First-principles data

According to HISS, Ca3Mg3La4 [P2/m] (remark: doubtful: the cell and its end members may not have kept one structure) has a mixing enthalpy with respect to R-3m Ca₃La₂ and R-3m Mg₃La₂ of -65.27 meV per atom.